ordered GaTe0.5S2.5 in No. 1
functional: GGA-PBEsol
remark: doubtful: two programs disagree under PBEsol
hole mass (harmonic mean over directions): 1.399 m_e

Fe2 Os1 P8 Ru1 in No. 12, [001] axis strained by +2%, remaining dimensions unchanged
functional: r²SCAN
remark: without LO-TO splitting
highest zone-center phonon frequency: 492 cm⁻¹

Ba3 Nb1 S9 Sr1 Ta1 in No. 156
functional: HSE
calculated smallest direct gap: 1.321 eV

Co8 Ni1 Rh1 in No. 83
functional: r2SCAN+rVV10
formation energy: 0.00 eV per atom

Mn1 Pt2 in No. 71
functional: optB86b-vdW
remark: not the ground state
density of states within about 0.2 eV of the Fermi level: 1.159 states/eV per atom
mean Fermi velocity: 3.392 10⁵ m/s
spin polarisation near the Fermi level: 41.91 %
largest spin moment on one atom: 3.466 μB

Ga2 In3 Rh1 in No. 71
functional: MACE-MPA-0 (machine-learned potential)
formation energy: -0.17 eV per atom

Cs1 Li2 Rb1 S2 in No. 99
functional: OFR2
calculated smallest direct gap: 3.000 eV

Cl1 H2 Lu1 S2 in No. 11
functional: GGA-PBEsol
shear modulus (Hill average): 9.76 GPa
Young's modulus (Hill average): 25.86 GPa
Poisson's ratio (Hill average): 0.325
longitudinal speed of sound in a polycrystal: 2.906 km/s
transverse speed of sound in a polycrystal: 1.479 km/s

Al1 Pd1 in No. 221, in the unit cell of PdCu
functional: LDA
calculated band gap: 0.00 eV

Hg4 Se5 Sn2 Te1 in No. 156
functional: PET-OMAD-S (machine-learned potential)
elastic constant C44: 10.36 GPa
Poisson's ratio (Hill average): 0.420

As2 Cd2 P1 Sb1 Si2 in No. 5, [010] axis strained by +2%, remaining dimensions unchanged
functional: PET-MAD-S 1.6 (machine-learned potential)
energy relative to the unstrained cell: 2.788 meV/atom
uniaxial stress, positive in tension: 1.798 GPa

Mg2 Pb3 Se3 Te3 Zn1 in No. 8, in the unit cell of Mg2ZnCd3Se3Te3
functional: HSE
calculated smallest direct gap: 1.139 eV

LiYOSe in R3m
functional: WC
remark: doubtful
hole mass (harmonic mean over directions): 0.518 m_e

Bi4 Hf3 Rh4 Ti1 in No. 215
functional: AM05
formation energy: -0.60 eV per atom

Br1 Cl2 F1 Pd1 Rb2 in No. 38
functional: GGA-PBEsol
calculated band gap: 1.44 eV

Ge2 Mo1 Si1 Ti3 W2 in No. 38
functional: TPSS
volume: 15.3 Å³ per atom